DFT results

r²SCAN+SOC predicts that Ag2Zn3Ga2(100) surface in C2/m (8.6 Å thick film) (remark: doubtful) has a DOS near EF (about ±0.2 eV) of 0.301 states/eV per atom.
HSE06 hybrid DFT predicts that CaAuGa in C2/m has a DOS near EF (about ±0.2 eV) of 0.362 states/eV per atom.
DFT-LDA gives NiAuSn4(001) surface in P21/c (13.2 Å thick film) (remark: doubtful) a DOS near EF (about ±0.2 eV) of 0.562 states/eV per atom.
r²SCAN+SOC predicts that the (110) surface of ZrTiPdIn in P4mm (8.5 Å film) has a DOS near EF (about ±0.2 eV) of 1.027 states/eV per atom.
DFT (PBEsol) predicts that a (010)-oriented slab of Pt5In (approx. thickness: 8 Å, orientation: {110} (parent cubic basis), substitution: Au for outermost Pt) has a DOS near EF (about ±0.2 eV) of 0.662 states/eV per atom.
DFT (PBEsol) gives the (001) surface of AuCu2 in I41/amd (5.7 Å film) a DOS near EF (about ±0.2 eV) of 0.354 states/eV per atom.
r²SCAN+SOC predicts that Hf2Zr2CN(100) surface in Cmmm (7.5 Å thick film) has a DOS near EF (about ±0.2 eV) of 0.755 states/eV per atom.
PBEsol+SOC predicts that the (0001) surface of FeCu2Al4 in R-3m (6.6 Å film) has a DOS near EF (about ±0.2 eV) of 0.446 states/eV per atom, a maximum local spin moment of 0.584 μ_B and a largest absolute orbital contribution to an atom's magnetic moment of 0.029 μ_B.